transition state of the gas-phase ligand exchange Rh(hfac)(CO)2 + BH3 → RhH(CO)2 + BH2OC(CF3)(CHC(CF3)(O)), singlet path, step 2 of 2; hfac: hexafluoroacetylacetonate by ωB97X-D3(BJ) -> distance between the Rh and O atoms whose bond is broken in the reaction 2.08 Å, Mayer bond order of the reaction's scissile Rh–O bond 0.32, distance between the B and H atoms whose bond is broken in the reaction 1.89 Å, Mayer bond order of the reaction's scissile B–H bond 0.15, r(Rh–H) for the bond made in the reaction 1.58 Å, Mayer bond order for the rhodium–hydrogen bond established in the course of the reaction 0.76
gas-phase MeCp protonolysis Rh(MeCp)(1,3-cyclohexadiene) + HCOOH → Rh(HCOO)(1,3-cyclohexadiene) + MeCpH, MeCpH: 1-methylcyclopentadiene, chd: 1,3-cyclohexadiene by ωB97X-D3(BJ) -> distance between the newly bonded Rh and O atoms in the first product 2.15 Å, Mayer bond order (MBO) of the newly formed Rh–O bond in the first product 0.77, partial atomic charge (Hirshfeld) on Rh in product 1 0.35 e, length of the newly formed H–C bond in the second product 1.11 Å, MBO of the newly formed H–C bond in product 2 0.92